First-principles data

reaction Al(iPr-amd)I* → AlI* + iPr-amd* on Al/Cu-terminated η2-CuAl(001) (axes b < c < a), iPr-amd: N,N'-diisopropylacetamidinate by RPBE//rev-vdW-DF2 → intrinsic activation energy of the surface step, from the adsorbed reactant 0.85 eV
the aqueous cleavage of the Si-N bond of SiF3-NHSiH3 (a cluster model of silicon nitride) by HF2⁻, 4 further explicit waters, etchant at 1 mol/L, an alternative to the lowest path found, associative path by ωB97M-V/SMD//B3LYP-D4 (remark: this method missed its lab check; ωB97M-V's Si-N barriers are far below those from measured etch rates) → Gibbs free energy barrier at 25 °C (largest rise from the reactants or any preceding minimum) 32.2 kJ mol⁻¹
aqueous cleavage of the Si-N bond of SiCl(OH)2-NHSiH3 (a cluster model of nitride with leftover Cl) by HO2⁻ (keeping its O-O bond), 1 M etchant, 3 more waters treated explicitly, associative channel by ωB97M-V/SMD//B3LYP-D4 (remark: this method missed its lab check; the change with temperature is unreliable; ωB97M-V's Si-N barriers are far below those from measured etch rates) → Gibbs free energy barrier at 80 °C (largest rise from the reactants or any preceding minimum) 65.9 kJ mol⁻¹, log10 of the Eyring rate constant per bond (s⁻¹) at 80 °C and 1 M etchant 3.1
a-In-Zn-O (cation ratio In:Zn = 1:5), O atom (bonded to 1 In and 3 Zn; 3.21 Å from the defect) at an O vacancy (charge +2; the missing O was bonded to 2 In and 2 Zn; nearest metals Zn at 2.0 Å, In at 2.4 Å, Zn at 2.6 Å, In at 2.9 Å and Zn at 3.3 Å) by LAK on r2SCAN geometries (remark: such values missed their lab check; a learned potential made the glass) → C_Q(¹⁷O) 2.03 MHz
gaseous P(SiH3), name: (silyl)phosphorus by binary-encounter-Bethe (BEB) theory on G0W0 levels//ωB97X-D3(BJ) (remark: not checked against measurements) → total EI cross section (10 eV) 0.0314 Å², total EI cross section (12 eV) 0.676 Å², total EI cross section (15 eV) 2.10 Å², total EI cross section (20 eV) 4.38 Å², total EI cross section (30 eV) 7.22 Å², total EI cross section (50 eV) 8.72 Å²
N substituting for Ge near the interface between GeO2 and Ge(001), z = 4.0 Å into Ge, with z = 0 at interface 1 by DFT-HSE06 (remark: one site in one model; one charge is only metastable; this method missed its lab check) → thermodynamic transition level ε(+1/0) relative to the Ge valence band maximum -0.38 eV
the aqueous cleavage of the Si-O bond of SiF3-OAl(OH)3⁻ (a cluster model of a silicate of Al) by HF with H3O⁺, 3 further explicit waters, etchant at 1 mol/L, its parts already together, associative path by ωB97M-V/C-PCM//B3LYP-D4 (remark: this method missed its lab check; includes the metal's uptake of water; the metal may hold too few waters; forms with a further bridge, which can be much lower, were left out) → complexation free energy at 25 °C (reactant complex minus separated reactants) -62.6 kJ mol⁻¹, G(TS1) − G(separated reactants) for Si–F formation at 25 °C -46.4 kJ mol⁻¹, relative Gibbs energy of intermediate 1 (adduct, 25 °C, separated reactants = 0) -71.6 kJ mol⁻¹, Gibbs free energy change from the isolated reactants to the second transition state (hydrogen transfer) at 25 °C -37.6 kJ mol⁻¹, ΔG(IM2) relative to isolated reactants (adduct, T = 25 °C) -49.4 kJ mol⁻¹, Gibbs energy of the third activated complex (Si-O bond forming) minus the summed Gibbs energies of the individual reactants at 25 °C -41.6 kJ mol⁻¹
AlN, substitutional Tc on the Al site (TcAl), spin-polarized, total moment 0 μB at charge state 0 and 1 μB at charge state -1, not the lowest-energy structure but a metastable one at charge state -1 by HISS (remark: such barriers missed their lab check, and real ones can be far lower) → Marcus electron-capture barrier, q = 0 0.33 eV
O3 adsorbed on bare Ge(111), with adatoms and rest atoms (2×2), coverage 0.60 per nm², reacted: split into O2 (on Ge) and O (on Ge), 1 O-O bond opened by rev-vdW-DF2//r2SCAN+rVV10 (remark: the same calculation in r2SCAN+rVV10 missed its lab check; other products may be lower) → reactive chemisorption energy, gas-phase reference (negative = exothermic) -5.89 eV
6-fold site of α-AlF3(01-12), reaction Al(NMe3)2* + 3 F* → Al vacancy + AlF3(NMe3)2(g) at a top Al atom (originally bonded to 6 F), 1.92 nm² surface cell by ωB97M-V//r2SCAN+rVV10 (remark: not checked against measurements; a state may be metastable) → ΔE_des of the etch product 3.88 eV
O vacancy filled by one H in amorphous In-Ga-Sn oxide, In:Ga:Sn atomic ratio 1:1:1, site-averaged value by DD-PBE0 (remark: a learned potential made the glass; not checked against measurements; leaves out levels buried in the valence band, so may be too shallow; some of its traps are shallow in r2SCAN, and may ionise in a larger cell) → position of the filled Kohn-Sham defect state relative to the CBM, q = -1 -1.55 eV
isolated Cr atom on 2×1-reconstructed Si(100) with each dimer atom capped by one H by HSE06+D3(BJ)//r2SCAN+rVV10 (remark: the same calculation in r2SCAN+rVV10 missed its lab check on metal adatoms; the adatom is metastable, as it's lower once it enters or rearranges the surface; it lies within the top layers, so is no ordinary adatom; may depend on the cell and k-mesh) → adsorption energy relative to the free atom (negative = bound) -1.519 eV